When O vacancy in amorphous In–Zn–O with a cation ratio In:Zn of 1:1 is calculated with HSE06 (relaxed in HSE06) (remark: a learned potential made the glass; probably too shallow; leaves out levels buried in the valence band; some of its traps are shallow in r2SCAN, and may ionise in a larger cell), the σ(occupied KS defect level) over sites, q = 0 is 0.30 eV.